formula, space group, method, remark, result
Th2Mo, I4/mcm, r2SCAN+rVV10, -, magnetic moment 0.00 μB/atom
ThTeClF, "P21/m, #11", r2SCAN+D4, -, formation energy -2.72 eV/atom
SnAs2O7, "C2/c, #15", r2SCAN+rVV10, -, density 4.36 g/cm³; energy above competing phases 23 meV/atom; cohesive energy 4.43 eV/atom
1.6-micron-thick GeSi with 1E15/cm³ doping, -, PBE phonon scattering with HSE06-matched bands in an energy-diffusion equation, -, electrons' drift velocity at breakdown 0.795 10⁷ cm/s
Au2MgSm, "Fm-3m, #225", r2SCAN, 4f moments left out, magnetic moment 0.00 μB/atom
10^19.25 cm⁻³ Ga-doped germanium grown at a temperature of 900 °C, -, our DFT code (r2SCAN), "in holes, at the solubility limit", log10 of the doping limit per cm³ 20.94
F on a 3-fold site in a 3 nm HfO2 film over a 1.6 nm SiO2 interfacial layer with a +0.4 V dipole layer, -, "VASP (HSE06 single points, Freysoldt)", -, binding energy 0.000 eV; log10 of the threshold drift in mV -0.437; log10 of the gate leakage in A/cm² -5.66; log10 of the telegraph noise in µV 2.22
BaLaIr4, F-43m, PBE, -, density 14.55 g/cm³; energy above competing phases -10 meV/atom; cohesive energy 6.29 eV/atom; states at Fermi level 1.33 per eV per atom
KAgThCl6, P-6, r2SCAN+rVV10, -, calculated least direct gap 3.59 eV
HO–Si–NH–Si(O)(O)–OH dimers at +0.5% strain, -, "VASP (PBE, initial state)", -, O 1s shift -0.56 eV; Si 2p shift of the right atom 1.62 eV
Al6Ca4O13, "I-43m, #217", r2SCAN, -, formation energy -3.28 eV/atom
Hf3Si5/Si interface with 1/3 ML Al in plane 2 and a doping concentration of 3 × 10²⁰ cm⁻³, -, PBEsol, -, work of separation 2.62 J/m²